{"compound": "BaPb3", "space_group": "No. 166", "method": "DFT (r2SCAN)", "cell length a [angstrom]": 7.420, "c-axis length [angstrom]": 25.80, "density [g cm⁻³]": 9.220, "nearest-neighbor distance averaged over all atoms [angstrom]": 3.384, "shortest bond length from Pb to its first coordination sphere [angstrom]": 3.189, "longest Pb bond length in the first coordination shell [angstrom]": 4.231, "observed": "a = 7.287, c = 25.77 Å (hR9), density = 9.62 g/cm³ (Mg3In type, single crystal, X-ray density, single-crystal X-ray diffraction)"}
{"compound": "Ag8In2Sb", "space_group": "No. 12", "method": "DFT-PBEsol", "cell length a [angstrom]": 7.607, "b [angstrom]": 14.21, "c-axis length [angstrom]": 5.023, "density [g cm⁻³]": 9.571, "nearest-neighbor distance averaged over all atoms [angstrom]": 2.750, "β angle of the conventional unit cell [°]": 129.1}